Computed values

4H-silicon carbide, P<sub>C</sub>–Ti<sub>Si</sub> center, 4H polytype, charge 0, spin 1/2, on the quasi-cubic site of C and the quasi-cubic site of Si, about Cs symmetry, nucleus: Ti with 4 C at 1.97 to 2.40 Å, 1 P at 2.36 Å and 1 Si at 2.63 Å, part of the defect and with the most spin / DD-PBE0 on HSE06 geometries (remark: transition-metal guests' couplings missed their lab check; not fully relaxed; the orbital term is left out, and may be large) / A<sub>dip</sub>(⁴⁷Ti) (A∥ = A<sub>iso</sub> + 2A_dip) 10.3 MHz